alpha-lead difluoride (space group Pnma) was studied in DFT (r2SCAN), where its magnetic moment equals 0.00 μB/atom.

tetragonal GdPd2Si2 (gadolinium palladium silicide) (space group I4/mmm) was studied in DFT (r2SCAN), where its magnetic moment equals 0.00 μB/atom.